formula; symmetry; case; method; remark; result
Ge2Se3Sn4Te3; #10; under 4 GPa pressure; PET-MAD-S 1.6 (machine-learned potential); -; volume 26.2 Å³/atom
AlAs3Ga2; #119; -; r2SCAN; -; "density 4.750 g/cm³; mean distance to the nearest neighbour 2.454 Å; lattice constant a 4.012 Å; lattice constant c 17.00 Å; mean distance from the Ga site to its 4 nearest neighbours 2.457 Å"
I-AuBr; I41/amd; -1% biaxial strain in the (110) plane; PBE+D3(BJ); without LO-TO splitting; highest zone-center phonon 237 cm-1
GeIr4Si; #187; -; MACE-MPA-0 (machine-learned potential); -; volume 14.2 Å³/atom